DFT results

When an O atom (neighbours Ga at 1.82 Å (which has 4 O), Zn at 1.90 Å (3 O), Zn at 1.95 Å (4 O); 3.13 Å from the defect) at an O vacancy (charge 0; the missing O was bonded to 3 Zn; nearest metals Zn at 1.6 Å, Zn at 1.7 Å, Zn at 2.1 Å, Zn at 3.0 Å and Zn at 3.0 Å) in amorphous phase of In-Ga-Zn-O with 1:1:4 cation stoichiometry is calculated with r2SCAN (remark: such values missed their lab check; a learned potential made the glass; the sign means little, as η is near 1), the quadrupole coupling C_Q of ¹⁷O is -4.48 MHz and the field-gradient asymmetry η is 0.94.

We ran LAK on r2SCAN geometries on an O atom (of a hydroxyl; neighbours Ga at 1.96 Å (which has 6 O), Zn at 2.07 Å (4 O); H at 0.970 Å; 0.97 Å from the defect) at interstitial H (charge -1; as a hydroxyl; nearest metals Ga at 2.4 Å, Ga at 2.6 Å, Zn at 2.6 Å, Zn at 2.8 Å and Zn at 3.0 Å) in amorphous gallium zinc oxide with an atomic Ga:Zn ratio of 1:2 (remark: such values missed their lab check; a learned potential made the glass; metals trap two of the electrons, and in HSE06 such forms are almost never as stable as charge +1) and found that its quadrupole coupling C_Q of ¹⁷O is -6.47 MHz and its field-gradient asymmetry η is 0.30.

We ran r2SCAN on an O atom (bonded to 1 In and 2 Zn at 1.89 to 2.05 Å) in amorphous phase of In-Ga-Zn-O with 2:1:2 cation stoichiometry (melt-quench model no. 5, without defects) (remark: such values missed their lab check; a learned potential made the glass) and found that its quadrupole coupling C_Q of ¹⁷O is 5.90 MHz and its field-gradient asymmetry η is 0.34.

We ran r2SCAN on an O atom (bonded to 1 Ga and 2 Zn at 1.85 to 2.02 Å) in amorphous gallium zinc oxide with an atomic Ga:Zn ratio of 1:1 (melt-quench model no. 5, without defects) (remark: such values missed their lab check; a learned potential made the glass) and found that its quadrupole coupling C_Q of ¹⁷O is 2.80 MHz and its field-gradient asymmetry η is 0.55.

When an O atom (bonded to 3 Ga at 1.82 to 1.93 Å) (the lower in coupling of 2 such) in am-Ga$_{2}$O$_{3}$ (melt-quench model no. 8, without defects) is calculated with r2SCAN (remark: such values missed their lab check; a learned potential made the glass; the sign means little, as η is near 1), the quadrupole coupling C_Q of ¹⁷O is -4.12 MHz and the field-gradient asymmetry η is 1.

When an O atom (bonded to 2 Ga and 1 Zn; 3.81 Å from the defect) at interstitial H (charge -1; as a hydroxyl; nearest metals Ga at 2.3 Å, Zn at 2.5 Å, Ga at 2.7 Å, Zn at 2.8 Å and Ga at 2.9 Å) in amorphous gallium zinc oxide with an atomic Ga:Zn ratio of 2:1 is calculated with HSE06 on r2SCAN geometries (remark: such values missed their lab check; a learned potential made the glass; metals trap two of the electrons), the quadrupole coupling C_Q of ¹⁷O is 5.18 MHz.

We ran r2SCAN on an O atom (bonded to 4 Zn; 3.50 Å from the defect) at an O vacancy (charge +2; the missing O was bonded to 4 Zn; nearest metals Zn at 2.1 Å, Zn at 2.6 Å, Zn at 2.7 Å, Zn at 2.8 Å and Zn at 3.4 Å) in amorphous Ga-Zn oxide (Ga:Zn = 1:5) (remark: such values missed their lab check; a learned potential made the glass) and found that its quadrupole coupling C_Q of ¹⁷O is -3.11 MHz and its field-gradient asymmetry η is 0.18.

When an O atom (bonded to 2 In and 1 Ga; 2.79 Å from the defect) at an O vacancy (charge 0; the missing O was bonded to 4 In; nearest metals In at 1.7 Å, In at 1.9 Å, In at 2.3 Å, In at 2.4 Å and Ga at 3.5 Å) in amorphous indium gallium oxide with an atomic In:Ga ratio of 2:1 is calculated with r2SCAN (remark: such values missed their lab check; a learned potential made the glass; it may ionize in a larger cell), the quadrupole coupling C_Q of ¹⁷O is 3.41 MHz and the field-gradient asymmetry η is 0.34.